{"compound": "gaseous GaMe3(AsH3)", "system": "name: (arsine)trimethylgallium", "method": "ωB97M-V without VV10//ωB97X-D3(BJ)", "remark": "not checked against measurements", "average static electronic dipole polarizability [Å^3]": 15.7}